First-principles data

Cl-terminated Si(111), reaction SiH4(g) + Cl* → SiH3* + HCl(g) (exchange with a surface group; the two bonds swap partners) at a surface Si atom, calculated in a cell of 1.15 square nanometers by transition-state theory on HSE06-D3(BJ)//r2SCAN+rVV10 (remark: not checked against measurements; a lower path may exist) -> log10 reaction rate (s⁻¹ per free site, from the gas, 1 Torr, 400 °C) -25.8, log10 reaction rate (s⁻¹ per free site, from the gas, 1 Torr, 600 °C) -19.1, log10 reaction rate (s⁻¹ per free site, from the gas, 1 Torr, 800 °C) -14.9, log10 reaction rate (s⁻¹ per free site, from the gas, 1 Torr, 1000 °C) -11.9
α-cristobalite SiO₂(101) with single silanols (one OH per surface Si) at 4.9 per nm², reaction O-Co(C5H5)* + N2H4 → O-Co(NHNH2)* + CpH (co-reactant's ligand exchange; following O-H* + CoCp2 → O-Co(C5H5)* + CpH; the grafted Co is bonded to one O and one OH of the surface), cell cross-section 1.63 nm² parallel to the surface by transition-state theory on RPBE//r2SCAN+rVV10 (remark: r2SCAN+rVV10 missed its lab check on barriers; a lower path may exist; a spin crossing wasn't calculated; its electronic state is in doubt; the products lie above the transition state; the reference surface isn't in its lowest form) -> base-10 logarithm of the per-site rate (s⁻¹, per free site) of barrier crossing from the gas at 1 Torr and 300 °C -3.3, base-10 logarithm of the per-site rate (s⁻¹, per free site) of barrier crossing from the gas at 1 Torr and 400 °C -2.7
H-terminated Ge(100)-(2×1) (one H per dimer atom), etch step (*Ge)2(*GeH)Ge(OH) + H2O(g) → (*Ge)2Ge(OH)2 + *GeH2 (H2O breaking the Ge-Ge dimer bond), computational cell spanning 1.28 nm² in the surface plane by transition-state theory on HSE06-D3(BJ)//r2SCAN+rVV10 (remark: r2SCAN+rVV10 missed its lab check on barriers) -> log10 reaction rate (s⁻¹ per free site, from gas, 1 Torr, 25 °C) -12.8, log10 reaction rate (s⁻¹ per free site, from gas, 1 Torr, 250 °C) -6.3, log10 reaction rate (s⁻¹ per free site, from gas, 1 Torr, 600 °C) -2.8, log₁₀[k(25 °C)/s⁻¹] for reaction from the adsorbed complex -9.9, log₁₀[k(250 °C)/s⁻¹] for reaction from the adsorbed complex -0.6, log₁₀[k(600 °C)/s⁻¹] for reaction from the adsorbed complex 4.3